DFT results

KNa3Nb4O12 (space group Im-3m) by mBJ (remark: doubtful) => hole mass (harmonic mean over directions) 1.833 m_e
2H-YCuO2 (space group P63/mmc, #194), Hg incorporated on the Cu sublattice (HgCu), 1 out of 8 by PBEsol => net spin moment of the cell 1 μB, largest spin moment on one atom 0.190 μB
HfS3 (hafnium trisulphide) (space group P21/m, #11), In incorporated on the S sublattice (InS) (site 3 of 3), 1 out of 24 by rVV10 (remark: doubtful) => net spin moment of the cell 0.333 μB, largest spin moment on one atom 0.054 μB
KRbCoF6 (space group F-43m, #216) by PBEsol (remark: doubtful) => energy of formation -2.29 eV/atom
TlO3Br (space group R3m, #160) by HSE12 => computed band gap 5.16 eV
Pb7SeTe6 (space group I4/mmm, #139) by HSE06 => computed widest gap near the Fermi level 1.003 eV, computed gap between filled and empty levels 1.003 eV
La2PdRh (space group Pm, #6) by TM => density of states within about 0.4 eV of the Fermi level 0.624 states/eV per atom, energy of mixing from LaRh and LaPd in the Cmcm structure -10.60 meV/atom
MnFe3PdNi5 (space group Pmm2, #25) by r2SCAN (remark: doubtful: it relaxed to a cell whose proportions differ from the given one's by over 8%) => volume 11.8 Å³/atom
Co2B (dicobalt boride) (space group I4/mmm, #139) by PBEsol => bulk modulus 263 GPa
WRu2Ga (110) surface (space group P4/mmm, #123), 8.4 Å slab by optB88-vdW (remark: doubtful: it includes the strain energy of another functional's geometry) => surface energy 2.22 J/m2
Cd3SnS4 (space group P4/mmm, #123), Sb incorporated on the S sublattice (SbS) (next to 5 Cd and 1 Sn), 1 out of 16 by HSE06 => density of states within about 0.4 eV of the Fermi level 0.096 states/eV per atom
ZrAuAl (space group F-43m) by MACE-MPA-0 (machine-learned potential) => shear modulus (Hill average) 46.41 GPa, Young's modulus (Hill average) 121.4 GPa, elastic constant C11 161.0 GPa, elastic constant C12 77.27 GPa, elastic constant C44 49.72 GPa, Poisson's ratio (Hill average) 0.308
CaBiO3 (010) surface (space group P21/c, #14), 12.0 Å slab by HISS => computed band gap 3.48 eV
LaPd6Bi (space group P4/mmm, #123), Ni incorporated on the Pd sublattice (NiPd) (next to 4 La and 8 Pd), 1 out of 24 by r2SCAN => density of states within about 0.4 eV of the Fermi level 0.376 states/eV per atom
YC (yttrium monocarbide) (space group C2/m, #12), neutral Y monovacancy (VY) (5-fold site), 24-site supercell, μ_C at the C-rich limit by optB88-vdW (remark: doubtful: it includes the strain energy of another functional's geometry) => defect formation energy 2.90 eV
Ti3Pt3GeSi2 (space group Imm2, #44), neutral Ti monovacancy (VTi) (site 2 of 2), 36-site supercell by r²SCAN+rVV10 => net spin moment of the cell 2 μB, largest spin moment on one atom 0.125 μB
tetragonal AIS, Se incorporated on the Ag sublattice (SeAg), 1 out of 8 by HSE06 => computed widest gap near the Fermi level 1.055 eV, computed gap between filled and empty levels 1.055 eV, net spin moment of the cell 1 μB, largest spin moment on one atom 0.444 μB; vs experiment: undoped AgInS2 (chalcopyrite, I-42d): band gap = 1.9 eV (direct, at unspecified low temperature, electroreflectance)
RbCrSe2 (11-20) surface (space group R-3m, #166), 7.6 Å slab by r2SCAN => ionization energy 3.62 eV
BaSr2AlO (space group P4/mmm, #123) by r2SCAN => energy of formation -1.23 eV/atom
Fr2MgSeS (space group Ima2, #46) by r2SCAN => mean electron mass 0.24 m_e
tolovkite (IrSbS) (space group P213), F substituting for S, 1 in 8 by r2SCAN => lattice constant a 6.076 Å, mean distance from the doped site to its 4 nearest neighbours 2.533 Å, change in volume per atom 0.147 %
Mg2Hg3SSe4 (space group Cm, #8) by WC => computed band gap 0.00 eV
LaAuGaAl2, (100)-oriented film, thickness ≈ 9 Å, indexed as {100} in the underlying tetragonal cell, Sn substituted for the outermost Al by HSE06 => work function 4.14 eV
Ga5N3S3 (space group Pmm2) by r2SCAN => volume 15.1 Å³/atom